When Ti5MoN6 in C2/m is calculated with PBEsol, the volume is 9.4 Å³ per atom.

We ran PBE on In2PN in R3m and found that its volume is 21.0 Å³ per atom.